Computed values

* Ta2NiAs (P21/m), (100) surface, no spin: DFT-PBEsol work function 4.4 eV
* BiIn3Te2 (211) (I4/mmm, No. 139): r2SCAN+rVV10 work function 4.4 eV
* Zr3N (11-20) (P6_322, No. 182): DFT (r2SCAN) work function 3.3 eV
* Hf2AuAl3 (12-32) (R-3m, No. 166): r2SCAN+rVV10 work function 4.1 eV
* ZrGe (010) (Cmcm, No. 63): DFT (r2SCAN) work function 4.4 eV
* AlHf4N3 (10-12) (P6_3/mmc, No. 194): DFT (r2SCAN) work function 3.3 eV
* Ba2Sb (001) (I4/mmm, No. 139): r2SCAN+rVV10 work function 1.6 eV
* Ta3Be2 (P4/mbm), (210) surface: DFT (r2SCAN) work function 4.5 eV
* Ca2Au3Ga2 (Cmcm), (111) surface: DFT (r2SCAN) work function 3.3 eV
* Lu2In (10-12) (P6_3/mmc, No. 194): DFT (r2SCAN) work function 3.6 eV
* Fe3C (P6322), (11-22) surface: DFT (r2SCAN) work function 4.3 eV
* TlTeSe2 (1-11) (P-1, No. 2): r2SCAN+rVV10 work function 4.9 eV
* Y2Zr2N3 (0001) (R-3m, No. 166): DFT (r2SCAN) work function 3.9 eV
* Fe10Al6B (P-31m), (21-30) surface: DFT (r2SCAN) work function 4.4 eV
* Zr2Fe3Si (0001) (P6_3/mmc, No. 194): DFT (r2SCAN) work function 3.5 eV
* SiS (100) (Pnma, No. 62): r2SCAN+rVV10 work function 4.1 eV